Compound	System	Method	Remark	Result
B substituting for Si at the coincidence interface of Si-terminated CoSi2(111) with Ta-terminated WC-type TaN(0001)	one solute atom per 0.86 nm², matched at 7:12 surface cells, rotated by 10.9°, TaN strained by -2.2% and -2.2%	r²SCAN	not checked against measurements; an idealized interface, with no sites tried inside the TaN; the conductor would break within itself first	free-surface segregation energy from a substitutional site in bulk CoSi2 (negative if bound) (solute on the TaN fracture surface) -0.07 eV
S substituting for Co at the coincidence interface of Si-terminated CoSi2(111) with Ru(0001)	one solute atom per 0.86 nm², matched at 7:13 surface cells, rotated by 5.2°, Ru strained by 2% and 2%	r²SCAN	not checked against measurements; an idealized interface, with no sites tried inside the Ru; the conductor would break within itself first	free-surface segregation energy from a substitutional site in bulk CoSi2 (negative if bound) (solute on the CoSi2 fracture surface) -2.32 eV
S substituting for Co at the coincidence interface of Si-terminated CoSi2(111) with two sheets of graphene	one solute atom per 1.10 nm², matched at 3:7 surface cells, rotated by 10.9°, graphene strained by 0.1% and 0.1%	r2SCAN+rVV10	not checked against measurements; an idealized interface, with no sites tried inside the graphene	free-surface segregation energy from a substitutional site in bulk CoSi2 (negative if bound) (solute on the CoSi2 fracture surface) -2.24 eV